Zn5Sr (space group P6/mmm), same cell size and shape as SrPt5 by DFT-HSE06 -> calculated bandgap energy 0.00 eV
NaICl2 (space group C2/c), +1% biaxial strain in the (001) plane by PBE0 -> calculated bandgap energy 3.44 eV